harmonic transition-state theory on rev-vdW-DF2 predicts that ZnF + H → Zn + HF (all species adsorbed on Ru(0001)) (remark: this method missed its lab check on barriers; the saddle is only one stage's, and another may be higher; DFT didn't follow the whole path) has a log10 k_fwd (s⁻¹ per site, unit coverages) at 200 °C of 2.5, a log10 k_fwd (s⁻¹ per site, unit coverages) at 300 °C of 4.3, a log10 k_fwd (s⁻¹ per site, unit coverages) at 400 °C of 5.6 and a log10 of the backward rate constant in site⁻¹ s⁻¹ at 300 °C and unit coverages of 12.2.

harmonic transition-state theory on RPBE//rev-vdW-DF2 predicts that the decomposition of adsorbed star-like C4 to adsorbed CCC and an adsorbed C atom over Mo(321) (star-C4: three bare carbon atoms around a fourth) has a base-10 logarithm of the forward reaction rate constant in s⁻¹ at 200 °C of 11.4, a base-10 logarithm of the forward reaction rate constant in s⁻¹ at 300 °C of 11.7, a base-10 logarithm of the forward reaction rate constant in s⁻¹ at 400 °C of 12.0 and a log10 of the backward rate constant in site⁻¹ s⁻¹ at 300 °C and unit coverages of 0.2.